{"compound": "Y12Co6Pd", "space_group": "Im-3, #204", "method": "DFT-r2SCAN", "total magnetic moment per atom [Bohr magnetons per atom]": 0.02}
{"compound": "Np3ZrP4", "space_group": "Cmmm, #65", "method": "DFT-r2SCAN", "total magnetic moment per atom [Bohr magnetons per atom]": 1.44}
{"compound": "Cu2IrO6", "space_group": "Pnnm, #58", "method": "DFT-r2SCAN", "total magnetic moment per atom [Bohr magnetons per atom]": 0.00}
{"compound": "VCo5Al4", "space_group": "P4/mmm, #123", "method": "DFT-r2SCAN", "total magnetic moment per atom [Bohr magnetons per atom]": 0.00}
{"compound": "C10H8N2O6V2Zn", "space_group": "P-1, #2", "method": "r2SCAN+rVV10", "total magnetic moment per atom [Bohr magnetons per atom]": 0.00}
{"compound": "RhPtCu2", "space_group": "R-3m, #166", "method": "DFT-r2SCAN", "total magnetic moment per atom [Bohr magnetons per atom]": 0.13}
{"compound": "KAgFe2I8", "space_group": "P-3, #147", "method": "r2SCAN+U+rVV10", "total magnetic moment per atom [Bohr magnetons per atom]": 0.00}
{"compound": "MgTiNb", "space_group": "P4/nmm, #129", "method": "DFT-r2SCAN", "total magnetic moment per atom [Bohr magnetons per atom]": 0.00}